{"compound": "iodine transfer from cyclo[C(CH3)(SiI3)CHCHCHCH]* to the Sc/Si-terminated ScSi(010) surface (forming cyclo[C(CH3)(SiI2)CHCHCHCH]* + I*, axes c < a < b)", "method": "harmonic transition-state theory on r2SCAN+rVV10//rev-vdW-DF2", "remark": "the same calculation in rev-vdW-DF2 missed its lab check on barriers; a pose with a barely broken bond is lower; the program warned about an electronic state; it probably has a faster way to split; no saddle, as the path falls straight to the products; a reactant or product has no intact minimum", "log10 of the backward rate constant in s⁻¹ (300 °C, per site at unit coverages)": 2.2}